Simulation summary

orthorhombic CNbTa [Pmc2_1, No. 26] was studied in DFT (r2SCAN), where its formation energy from the elements equals -0.68 eV atom⁻¹.
Within r2SCAN+SOC, hexagonal FeGe2In3Sc3(10-10) surface [P-62m, No. 189] (6.1 Å film) is found to have a WF of 3.81 eV.